Computed values

Si3Ge (P-4m2) with Zn on 2.08% of the Si sites (7.5×10²⁰ cm⁻³) (ordered alloy, periodic array of neutral dopants, site beside 2 Si and 2 Ge, at the undoped r2SCAN lattice, site symmetry mm2, no spin-orbit coupling) was studied in HSE06 on r2SCAN geometries (remark: this method missed its lab check; another form is close in energy, and other methods may prefer it), where its rigid-band m*<sub>opt</sub> of the dopant-free host at matched hole concentration equals 0.375 mₑ and its unscreened Drude plasma frequency of the pure host with equivalent rigid-band hole doping equals 2.36 eV.
NbAl<sub>3</sub> intermetallic in I4/mmm (D0₂₂, isotropic in-plane tension of (001), free to relax along the normal) was studied in RPBE (remark: not checked against measurements), where its theoretical biaxial strength at the first true-stress peak equals 20.6 GPa and its biaxial engineering strain at peak stress equals 14 %.
The removal of one surface atom as ZnCl2(g) on initially bare wurtzite ZnO(10-10), after replacing 1.5 O per nm² by 2 Cl each (1.34 nm² cell) was studied in RPBE//r2SCAN+rVV10 (remark: not checked against measurements; an upper bound), where its removal energy at the easiest site found, with any ligands taken from the surface equals 1.77 eV.
a perfect crystal of CsCl-type IrAl (pulled normal to (112) at 0 K with the lateral lattice held and no shear, in its smallest cell, which allows no slip) was studied in RPBE (remark: not checked against measurements), where its ideal tensile strength (ITS, max. normal stress) equals 29.7 GPa.
MoBr<sub>4</sub>* dissociation to MoBr<sub>3</sub>* + Br* over Si-precovered, Si-terminated Mo<sub>3</sub>Si(110) (8.9 adatoms/nm²) (surface cell area 1.35 nm²) was studied in harmonic transition-state theory on rev-vdW-DF2 (remark: this method missed its lab check on clean surfaces' barriers; an adsorbed state may be short-lived; the saddle has no imaginary mode on a rigid slab; may be too fast, as any rise to the separated fragments isn't counted), where its log10 k<sub>f</sub>(200 °C) in s⁻¹ equals 12.2, its log10 k<sub>f</sub>(300 °C) in s⁻¹ equals 12.2 and its log10 k<sub>f</sub>(400 °C) in s⁻¹ equals 12.2.
Within rev-vdW-DF2, AlH<sub>2</sub>F(ads) → AlH<sub>2</sub>(ads) + F(ads) on Al-terminated NiAl(100) (remark: this method puts whole depositions too far uphill) is found to have a ΔE<sub>rxn</sub> (species adsorbed separately) of -0.10 eV.
The etch step (*Ge)SiBr3 + HF(g) → *GeH + SiBr3F(g) (HF breaking the last Si-Ge back bond) on (111)-oriented germanium in which every top surface atom carries one H atom (1.25 nm² surface cell) was studied in HSE06-D3(BJ)//r2SCAN+rVV10 (remark: not checked against measurements), where its adsorption energy E<sub>ads</sub> before reaction (negative = exothermic) equals -0.20 eV, its relative energy of the separated products (separated reactants = 0) equals -0.25 eV, its E(adsorbed products) − E(separated reactants) equals -0.67 eV and its E<sub>des</sub> of the gaseous product equals 0.42 eV.
I on Se's site in As2Se3 in C2/m (on the 4i site with 3 As neighbours at a mean 2.58 Å, in the growth that favours it most, with chemical potentials relative to the elements of -1.06 eV for I and -0.2 eV for Se) was studied in r2SCAN+rVV10 with HSE06 band edges (remark: not converged with the cell's size; not checked against measurements), where its formation energy at the VBM for charge state +1 equals 0.57 eV, its formation energy at the VBM for charge state -1 equals 2.08 eV and its formation energy ΔE<sub>f</sub> with the Fermi level at the center of the bandgap equals 1.10 eV.
Within RPBE on rescaled r2SCAN geometries, one carbon atom introduced into the amorphous Ru<sub>37</sub>Ta<sub>37</sub>N<sub>26</sub> structure (in one cell, at the highest saddle of the easiest endless path, with nearby atoms Ru 1.86, Ru 1.87, Ta 2.10, Ru 2.18 Å away, without zero-point energy) (remark: not checked against measurements; an unconverged hop may be higher; for H in metallic glasses such barriers are mostly above the measured ones; a learned potential made the glass) is found to have a permeation activation energy per atom relative to diamond of 1.77 eV and an E<sub>a</sub> for diffusion of 2.08 eV.
the aqueous cleavage of the Si-O bond of Si(NH2)(OH)2-OSiH3 (a cluster model of silicon oxynitride) by HO2⁻ (keeping its O-O bond) (1 M etchant, 3 more waters treated explicitly, associative channel) was studied in ωB97M-V/SMD//B3LYP-D4 (remark: this method missed its lab check), where its gas-phase electronic component of the free-energy barrier at 25 °C equals 74.0 kJ mol⁻¹, its continuum solvation component of the Gibbs free energy barrier at 25 °C equals -26.6 kJ mol⁻¹, its ZPE contribution to ΔG‡ at 25 °C equals -6.1 kJ mol⁻¹, its thermal enthalpy contribution to the Gibbs free energy of activation at 25 °C equals -2.8 kJ mol⁻¹ and its activation entropy term −TΔS‡ at 25 °C equals 6.3 kJ mol⁻¹.
Within HSE06 on r2SCAN+rVV10 geometries, HfS2 (P-3m1) with Nb on 11.1% of the Hf sites (1.7×10²¹ cm⁻³) (bulk layered crystal, periodic array of neutral dopants, at the undoped r2SCAN+rVV10 lattice, no spin-orbit coupling) (remark: not checked against measurements; its carriers are neither clearly free nor bound) is found to have a calculated mean energy of the third-lowest majority-spin Nb d level in the gap (above the valence band edge) of 1.81 eV, a calculated bottom of the third-lowest majority-spin Nb d level in the gap (above the valence band edge) of 1.62 eV, a calculated top of the third-lowest majority-spin Nb d level in the gap (above the valence band edge) of 1.87 eV, a filling of the third-lowest majority-spin Nb d level in the gap of 0.0 % and a share on Nb of the third-lowest majority-spin Nb d level in the gap of 53 %.
Within HSE06, interstitial O near the interface of ZrO<sub>2</sub>/SiO<sub>2</sub> on Si(001) (1.5 Å into the amorphous SiO2 from interface 3, the second interface of SiO2 with ZrO2, bonded to 1 O + 1 Si at charge 0, bonded to 2 Si at charge -2) (remark: one site in one model) is found to have an integrated spin density in charge state -1 of 1 Bohr magnetons, a closest-neighbor bond length of the O atom, to Si, charge state -1 of 1.620 Å, a partial charge of the oxygen atom from intrinsic atomic orbitals, charge state -1 of -0.71 e and a largest Hirshfeld atomic magnetic moment, on O, in charge state -1 of 0.51 Bohr magnetons.